Simulation summary

With rev-vdW-DF2, we obtain for a bilayer of GaSe-type GaInS2 (S-Ga-In-S from the bottom) on HfSe2 in AbC AbbA stacking (sites lettered from the bottom, anions in capitals, strained to a common lattice) (remark: not checked against measurements) an electrostatic potential offset between vacuum plateaus (top minus bottom) of -334.7 mV, an in-plane rigid-layer mode frequency of 16.6 1/cm and a layer-breathing phonon frequency with the layers treated as rigid of 28.1 1/cm.
Calculations on O on P's site at the intrinsic stacking fault on (111) in AlP (F-43m) (charge +1, relative to its site in the bulk on the polar fault's lower-energy side) with HSE06 on r2SCAN geometries (VASP) (remark: not checked against measurements; uncertain by about 0.005 eV from the potential step across the fault) yield a segregation energy E_seg (negative if favourable) in locally hexagonal stacking, 0.4 Å from the fault centre on the anion-face side of 0.002 eV and an E_seg (hexagonal stacking, 2.8 Å from the fault midplane toward the cation face) of -0.041 eV.
Calculations on migration of the ruthenium interstitial in zircon-type ZrSiO4 (path: the lowest for long-range travel, charge +1) with PBEsol (remark: a change of spin could lower the barrier; a rival form or path lies close; not checked against measurements) yield a migration volume ΔVm = ∂Em/∂P of 1.4 Å3.
Calculations on the etch step (*Ge)SiBr3 + Br(g) → *Ge• + SiBr4(g) (Br• breaking the last Si-Ge back bond, from the Si side) on Ge(111) with one H bonded to every outermost Ge atom (1.25 nm² supercell) with RPBE//r2SCAN+rVV10 (remark: not checked against measurements; the gas has taken charge in one state, which semilocal DFT tends to put too low; without the halogen atom's spin-orbit coupling) yield an E_ads of the reactant prior to reaction (more negative = stronger binding) of -0.24 eV.